DFT results

[r2SCAN+rVV10] Ba5Al2Se8 (Cmce): hole effective mass along the c axis = 0.69 m0, hole effective mass along the a axis = 5.1 m0, hole effective mass along b = 16 m0
[r2SCAN+rVV10] C18H20N2NiO4 (P-1, #2): formation enthalpy = -0.18 eV atom⁻¹
[r2SCAN with spin–orbit coupling] Na2BaGeTe4 (I-42m, #121): electronic band gap at the r2SCAN+SOC level = 0.39 eV
[r2SCAN] Pt3Sn4 (R-3m): spectral reflectance R(λ) at 450 nm = 57 %, spectral reflectance R(λ) at 550 nm = 53 %, spectral reflectance R(λ) at 633 nm = 56 %, spectral reflectance R(λ) at 650 nm = 56 %
[r2SCAN] CsCmNb2O7 (Pmc21): electron effective mass = 1.00 m0
[r2SCAN] K2UO2S2 (C2/m): electron effective mass = 9.10 m0
[r2SCAN+rVV10] Ca2SnGeSe4 (P2/m, #10): electric field gradient (EFG) Vzz at tin nuclei = 0.67 ×10²¹ V/m², EFG asymmetry parameter η at the Sn site = 0.02, electric field gradient (EFG) Vzz at germanium nuclei = 0.72 ×10²¹ V/m², EFG asymmetry parameter η at the Ge site = 0.24, abs(CQ) for Ge = 3.43 MHz, highest-frequency Ge NQR line = 0.569 MHz
[r2SCAN] CsPt(HF2)F4 (C2, #5): hole mass 20° off the c-axis = 11 m0, hole eff. mass (9° from [101]) = 19 m0, hole effective mass along b = 27 m0
[r2SCAN] Zr4InPN2 (P-6m2, #187): compression modulus = 159 GPa
[r2SCAN+rVV10] Ba4AgBi8 (Pmm2, #25): avg. Bader charge (Ba) = 1.23 e, avg. Bader charge (Ag) = -0.30 e, avg. Bader charge (Bi) = -0.58 e
[r2SCAN] LaCoAl4 (Pmma, #51): shear modulus = 65.6 GPa, Young's modulus of elasticity = 158 GPa, transverse contraction ratio = 0.21, D_calc = 4.68 g/cc, K = 88.7 GPa, A^U = 0.37; vs observed: density 4.61 g/cm³ (orthorhombic)
[r2SCAN+rVV10] BaAgTe2S4 (I-42m, #121): average volume per atom = 25.0 Å³/atom
[r2SCAN] Ba3Ag4Al2 (C2/m, #12): compression modulus = 34 GPa
[r2SCAN+rVV10] NaAg2SbBr8 (P2/m, #10): electric field gradient (EFG) Vzz at antimony nuclei = 7.15 ×10²¹ V/m², EFG asymmetry parameter η at the Sb site = 0.37, abs(CQ) for Sb = 93.9 MHz, highest-frequency Sb NQR line = 27.4 MHz
[HSE06] BaMnF4 (I41/amd, #141): calculated band gap Eg = 5.14 eV
[r2SCAN+U] K5Pu3O12 (P-62m, #189): number of 2p electrons per oxygen atom in filled states = 4.6, occupied O 2p band center relative to the Fermi level = -3.27 eV